| Formula | Space group | System | Method | Remark | Result |
|---|---|---|---|---|---|
| Mo$_{3}$B$_{2}$ | P4/mbm | - | RPBE//rev-vdW-DF2 | not checked against measurements | formation energy -0.4 eV/atom |
| bare Cu(111) | - | reaction Ru(EtCp)2 → Ru(EtCp)* + EtCp* (Ru(EtCp)2 = bis(ethylcyclopentadienyl)ruthenium) at a full inhibitor layer of butylphosphonic acid (bound by BuPO3H2 → PC4H10O3* + ½ H2; 5.4 per nm²), 1.48 nm² cell, gas at 10 Pa | transition-state theory on optB88-vdW//r²SCAN+rVV10 | not checked against measurements; a surface atom is drawn up, over an unknown barrier; from a constrained structure, not a true saddle; with estimated vibrations | log10 of the rate constant of the reaction from the adsorbed state in s⁻¹ (250 °C) -27.1 |
| Si0.5Ge0.5(100), with OH on each dimer's Si and H on its Ge, on alternate sides of the row | - | etch step (*Ge)(*GeH)(*Si)Si(OH) + H2O(g) + H2O(g) → (*Ge)(*GeH)Si(OH)2 + *SiH + H2O(g) (H2O breaking the Si-Si back bond, with a second H2O as the proton's relay), at the Si that starts bonded to O at 1.66, Si at 2.36, Ge at 2.40 and Ge at 2.47 Å, whose 2.36 Å bond breaks, 1.22 nm² cell | r²SCAN+rVV10 | its k-points omit Γ, so the gap may be too wide; one random arrangement of the alloy | lowest unoccupied level of the slab (after the step, with any gaseous product gone, relative to vacuum) -2.90 eV |
| α-quartz silica | - | point defect Zr$_{Si}$, charge 0, atom: O with 1 Si at 1.61 Å and 1 Zr at 1.94 Å, 1.9 Å from the defect | PBEsol ΔSCF on r²SCAN geometries | such values missed their lab check | core-level O 1s binding-energy shift (relative to the perfect crystal) -1.01 eV |
| Pb-doped tetragonal (P42/nmc) Hf$_{0.5}$Zr$_{0.5}$O$_{2}$ with Pb on 6.25% of cation sites and compensating vacancies on 3.12% of O sites | - | zero external stress, random alloy modelled by one Hf$_{15}$Zr$_{15}$Pb$_{2}$O$_{62}$ SQS | HSE06 on r²SCAN+rVV10 geometries | not checked against measurements; the tetragonal cell is distorted, and is tetragonal only on average | highest filled level relative to the polar Pca21 phase's (aligned at the anions) 0.30 eV; lowest empty level relative to the polar Pca21 phase's (aligned at the anions) 0.72 eV |
| bare α-MoO3(010) | - | etch step ClF3(g) → ClF2 (on 1 O) + F (on 1 Mo) (ClF3 breaking its Cl-F bond), 1.29 nm² cell | transition-state theory on rev-vdW-DF2//r²SCAN+rVV10 | not checked against measurements; the slab may be too thin | log10 of the rate of crossing the barrier in s⁻¹ (from the gas at 1 Torr, per free site, 25 °C) -4.2; log10 of the rate of crossing the barrier in s⁻¹ (from the gas at 1 Torr, per free site, 250 °C) -2.3; log10 of the rate of crossing the barrier in s⁻¹ (from the gas at 1 Torr, per free site, 600 °C) -1.1; log10 of the rate constant of crossing the barrier in s⁻¹ (from the adsorbed state, 25 °C) 3.7; log10 of the rate constant of crossing the barrier in s⁻¹ (from the adsorbed state, 250 °C) 6.9 |
| amorphous HfO2 with 6.7 OH per nm² | - | reaction O-H* + HfCl4 → O-HfCl3* + HCl at a full inhibitor layer of 3-hexyne (bound by hexyne + H* → C6H11*; 2.5 per nm²), 1.19 nm² cell | rev-vdW-DF2//r²SCAN+rVV10 | not checked against measurements; includes a rearrangement of the surface; one patch of a glass that a learned potential made | transition-state energy (relative to the separated reactants) -0.07 eV; activation barrier (from the adsorbed state) 1.00 eV; shift of the transition-state energy by the inhibitor (inhibited less uninhibited surface, each at its best site) 1.25 eV; reaction energy (from the separated reactants to the adsorbed products) -0.22 eV; reaction energy (from the separated reactants to the separated products) -0.10 eV |
| aqueous cleavage of the In-O bond of In(OH)2(H2O)-OGa(OH)2(H2O) (a cluster model of an oxide of In, Ga, Zn or Sn, such as IGZO or ITO) by H3PO4 | - | 3 additional explicit H₂O, etchant at 1 mol L⁻¹, path starting with binding of the new group at the metal center | ωB97M-V/SMD//B3LYP-D4 | this method missed its lab check; the metal has fewer neighbors than in many solids, so may react far more easily than its film; the metal may hold too few waters; ωB97M-V's barriers on metals are below measured ones; forms with a further bridge, which can be much lower, were left out | gas-phase electronic part of the Gibbs energy barrier at 25 °C -5.7 kJ/mol; continuum solvation part of the Gibbs energy barrier at 25 °C 66.0 kJ/mol; zero-point part of the Gibbs energy barrier at 25 °C -11.5 kJ/mol; thermal enthalpy part of the Gibbs energy barrier at 25 °C -0.9 kJ/mol; entropic (-TΔS) part of the Gibbs energy barrier at 25 °C 0.8 kJ/mol |
| gaseous AsH2(OSiMe3) | - | name: (trimethylsiloxy)arsine | B2GP-PLYP-D3(BJ)//ωB97X-D3(BJ) | not checked against measurements | vertical ionization energy 9.72 eV; adiabatic ionization energy 8.73 eV; adiabatic electron affinity -0.01 eV; anion vertical detachment energy 1.85 eV |
| gaseous Al2(dmae)2(Me)4 in the saturated vapor over solid Al2(dmae)2(Me)4 | - | molecular crystal, space group Pccn, 4 formula units per primitive cell, hypothetical packing copied from the In analogue | r²SCAN-D4//rev-vdW-DF2 | the same calculation in rev-vdW-DF2 missed its lab check on differences between like compounds; melting and decomposition are ignored; this method overstates metal-organics' vapor pressures, on average over tenfold | mole fraction (at the temperature where the vapor pressure is 1 Torr) 1 |
| NiAl$_{3}$ | Pnma | Ni on Al's site paired with one Al vacancy | r2SCAN meta-GGA | this method missed its lab check on diffusion in compounds; its lowest form is Ni vacancy plus 2 × Ni on Al's site; a lower path may exist | saddle-point energy relative to the unreconstructed defect (along b) 1.01 eV; migration barrier (along c) 1.21 eV; activation energy of diffusion, formation plus migration (along c, stoichiometric crystal at 300 °C) 3.67 eV; migration barrier counted from the lowest metastable state on its path (along c) 0.90 eV; saddle-point energy relative to the unreconstructed defect (along c) 1.12 eV |
| CH2CNC* → CH2C* + CN* on Al-terminated RuAl(100) | - | - | rev-vdW-DF2 | - | N-C distance in the transition state (breaking bond) 1.90 Å; magnitude of the transition state's imaginary frequency (rigid slab) 339 cm-1; net Bader charge on the adsorbate in the transition state -3.08 e; zero-point correction to the forward barrier -0.10 eV |